| Compound | Symmetry | Functional | C44 [GPa] | ν (Hill average) | Polycrystalline longitudinal elastic wave velocity v_l [km s⁻¹] | Transverse sound velocity v_t of the polycrystalline aggregate [km s⁻¹] | Elastic-constant Debye temperature T_D [K] |
|---|---|---|---|---|---|---|---|
| tetragonal WRu4Ag3 | I4/mmm, No. 139 | PET-OMat-S (machine-learned potential) | 94.63 | 0.314 | 4.883 | 2.541 | 340.2 |